diamond cubic silicon (space group Fd-3m, #227), In on a lattice site complexed with Sn on a lattice site (In<sub>Si</sub>–Sn<sub>Si</sub>), charge 0, spin 1/2, about C3v symmetry, nucleus: Si with 4 Si at 2.34 to 2.36 Å, 7.87 Å from the atom with the most spin, mean of 3 alike
functional: hybrid DFT (HSE06)
remark: the isotropic part lacks core polarization
²⁹Si A-tensor principal component of least magnitude: -3.43 MHz
intermediate-magnitude principal value of the ²⁹Si hyperfine tensor: -3.68 MHz
largest-magnitude principal value of the ²⁹Si hyperfine tensor: -9.19 MHz

4H-silicon carbide, B substituting for C (B<sub>C</sub>), 4H polytype, charge +1, spin 1, on the quasi-cubic site of C, about Cs symmetry, nucleus: Si with 4 C at 1.88 to 1.90 Å, 3.21 Å from the atom with the most spin
functional: hybrid DFT (HSE06)
remark: the ground state is unsure; the isotropic part lacks core polarization
²⁹Si A-tensor principal component of least magnitude: 5.40 MHz
intermediate-magnitude principal value of the ²⁹Si hyperfine tensor: 5.72 MHz
largest-magnitude principal value of the ²⁹Si hyperfine tensor: 7.46 MHz

beta-silicon nitride, Hf substituting for Si (Hf<sub>Si</sub>), charge -1, spin 1/2, about Cs symmetry, nucleus: Si with 4 N at 1.67 to 1.77 Å, 2.95 Å from the atom with the most spin
functional: hybrid DFT (HSE06)
remark: the isotropic part lacks core polarization
²⁹Si A-tensor principal component of least magnitude: -16.4 MHz
intermediate-magnitude principal value of the ²⁹Si hyperfine tensor: -16.9 MHz
largest-magnitude principal value of the ²⁹Si hyperfine tensor: -18.8 MHz

low quartz (silica), As substituting for Si complexed with B substituting for Si (As<sub>Si</sub>–B<sub>Si</sub>), charge +1, spin 1/2, about C1 symmetry, nucleus: Si with 4 O at 1.60 to 1.65 Å, 3.32 Å from the atom with the most spin
functional: hybrid DFT (HSE06)
remark: HSE06, which gave the structure, may spread the hole too far; the isotropic part lacks core polarization
²⁹Si A-tensor principal component of least magnitude: 11.9 MHz
intermediate-magnitude principal value of the ²⁹Si hyperfine tensor: 13.1 MHz
largest-magnitude principal value of the ²⁹Si hyperfine tensor: 13.9 MHz